Calculated properties

amorphous InGaZnO4 of low density (5.53 g/cm³), Zn atom (bonded to 4 O; 2.36 Å from the defect) at interstitial H (charge +1; as a hydroxyl; nearest metals Zn at 2.4 Å, Zn at 2.4 Å, Zn at 2.4 Å, Ga at 2.4 Å and In at 2.7 Å) by r2SCAN (remark: not checked against measurements; a learned potential made the glass; without the cell's charged background, about 0.2 eV higher per unit of positive charge; with the core hole its sign may differ) → initial-state Zn 1s core-level shift (CLS) from the mean Zn binding energy in the defect-free film 0.38 eV, Zn 1s binding energy shift in the initial-state approximation, relative to the same atom without the defect 0.40 eV